{"formula": "SrLa2Y4NiBi5S2", "sg": "R3m, rhombohedral", "xc": "r2SCAN+rVV10", "volume per atom [Å^3/atom]": 29}